* In2NP (space group P3m1, trigonal): LDA volume 20 Å³/atom
* ordered Ba0.25Sr0.75Te (space group Pm-3m, cubic): GGA-PBEsol theoretical band gap 1.5 eV
* β-NaFeO2-type MgSiN2, +1.6% (001) biaxial strain: r2SCAN+D4 energy relative to the unstrained cell 6.731 meV/atom, mean in-plane stress, positive in tension 6.499 GPa
* Ca6Se3TeS2 (space group C2/m): HLE16 (remark: doubtful) mean electron mass 0.59 m_e
* CrAg3Te4 (space group P-43m, cubic): HSE lowest optical phonon at the zone centre (negative if imaginary) 24.75 cm⁻¹
* GaAl2P3 (space group I-4m2, tetragonal), ε_biax = +2% in the (001) plane, all other strains zero: r²SCAN theoretical smallest direct gap 2.028 eV
* KNa2AuO2 (space group Pnnm, orthorhombic): GGA-PBEsol energy of formation -1.1 eV/atom
* Cr3Ge (space group Pm-3m, cubic): r2SCAN+SOC density of states within about 0.2 eV of the Fermi level 1.134 states/eV per atom
* Ga2AlP3 (space group P3m1), on the lattice of Ga2AlAs3: GGA-PBEsol lowest optical phonon at the zone centre (negative if imaginary) 50.87 cm⁻¹
* La2Zn2AsSbO2 (space group P4mm, tetragonal): r2SCAN0 theoretical smallest direct gap 1.707 eV
* ordered Ga0.5Al0.5BN2 (space group Amm2, orthorhombic), -2.25% (001) biaxial strain: PET-OMat-S (machine-learned potential) volume 8 Å³/atom
* As2OS2 (space group Cmc21, orthorhombic): r2SCAN+D3(BJ) volume 20 Å³/atom
* ordered CdCuS1.75Se0.25 (space group P3m1, trigonal): PET-OMAD-S (machine-learned potential) volume 21 Å³/atom
* Mn3MoRu2 (space group P4/mmm, tetragonal): r²SCAN (remark: doubtful) net moment 1.3 μB/atom
* ordered Zn0.2Cd0.8S0.4Se0.6 (space group R3m, rhombohedral): MS-PBEl theoretical smallest direct gap 0.926 eV
* Na2LiMoF6 (space group Fm-3m, cubic): r2SCAN+D3(BJ) largest spin moment on one atom 1.922 μB